First-principles data

C4H10CaN8O6 (space group P-1); HSE06; calculated E_g (direct): 2.89 eV; calculated band gap with SOC: 2.87 eV
Cu3 La2 P4 Pd1 (space group P-4m2); r2SCAN; cell volume per atom: 17.0 Å³ per atom
Ag1 Cs1 Np1 S3 (space group Cmcm); r2SCAN+rVV10; N_v at 300 K: 2.4e+20 cm⁻³; valence-band separation E_v1 − E_v2 within the VBM spin channel: 0.00 eV; energy spacing ΔE between the α- and β-spin valence-band tops: 0.36 eV
Ba2 La2 Mg1 O12 Ti3 (space group P-3); r2SCAN; ab-plane effective electron mass: 1.2 m_e